When Ta2AgRbO6 (Fm-3m, No. 225) is calculated with LDA, the net magnetic moment is 0.0 μB per atom. When PtBa2 (R-3m, No. 166) is calculated with r²SCAN, the net magnetic moment is 0.0 μB per atom. When Re2B (P-3m1, No. 164) is calculated with r2SCANh, the net magnetic moment is 0.0 μB per atom. When BiLiSe2 (R-3m, No. 166) is calculated with GGA-PBEsol, the net magnetic moment is 0.0 μB per atom. We ran r²SCAN on OsY2La2Br4 (C2/c, No. 15) and found that its net magnetic moment is 0.0 μB per atom. When Li2Si6O13 (Cc, No. 9) is calculated with r2SCAN+rVV10, the net magnetic moment is 0.0 μB per atom. We ran rev-vdW-DF2 on PdSe2Br6 (C2/m, No. 12) and found that its net magnetic moment is 0.0 μB per atom. When In3ScBr6 (R-3, No. 148) is calculated with vdW-DF-cx, the net magnetic moment is 0.0 μB per atom. When Na2MnTeO6 (R3) is calculated with r2SCAN+U (remark: the magnetic order is undecided), the net magnetic moment is 0.3 μB per atom. When Ni2Fe3Th (P6/mmm, No. 191) is calculated with r²SCAN, the net magnetic moment is 1.3 μB per atom. When Ga2Li3 (R-3m, No. 166) is calculated with r²SCAN, the net magnetic moment is 0.0 μB per atom. We ran vdW-DF-cx on Cs2HI3Cl2 (C2/m, No. 12) and found that its net magnetic moment is 0.0 μB per atom. We ran r2SCAN+rVV10 on stannite HgCu2SiTe4 and found that its net magnetic moment is 0.0 μB per atom. When Mo2V2O11 (C2, No. 5) is calculated with r2SCAN+rVV10, the net magnetic moment is 0.0 μB per atom. We ran r2SCAN+rVV10 on cesium hexafluorohafnate (P-3m1, No. 164) and found that its net magnetic moment is 0.0 μB per atom. When ZrB2O4F2 (Amm2, No. 38) is calculated with HSE, the net magnetic moment is 0.0 μB per atom. When TiCo2Rh (P4/mmm) is calculated with r²SCAN, the net magnetic moment is 0.7 μB per atom. When Mg3SbI3 (Pm-3m) is calculated with r2SCAN+rVV10, the net magnetic moment is 0.0 μB per atom. When ZrScH6 (Pm-3, No. 200) is calculated with r²SCAN, the net magnetic moment is 0.0 μB per atom. When OsTcMoSc (F-43m, No. 216) is calculated with r²SCAN, the net magnetic moment is 0.0 μB per atom. When ordered GaI0.5Cl3.5 (C2, No. 5) is calculated with rev-vdW-DF2, the net magnetic moment is 0.0 μB per atom. When Cd2TaB3O9 (C2/c, No. 15) is calculated with r2SCAN+rVV10, the net magnetic moment is 0.0 μB per atom. When CdMo3S4 (P1) is calculated with r²SCAN, the net magnetic moment is 0.0 μB per atom. We ran HSE06+D3 on ordered Sn0.5Ge0.5I2 (P21, No. 4) and found that its net magnetic moment is 0.0 μB per atom.